Within PET-OMat-S+D3(BJ) (machine-learned potential), a sheet of WSSe (two layers, parallel, Se over S) is found to have a binding energy per unit area between the two layers of 0.393 J m⁻².

A sheet of Sb2SSeTe (two layers, parallel, Te over Se) was studied in PBE+D3(BJ), where its unit cell dimension a equals 4.045 Å, its mean nearest-neighbour (NN) spacing equals 2.856 Å, its vertical distance between the top and bottom atoms equals 16.39 Å and its center-to-center interlayer distance equals 9.526 Å.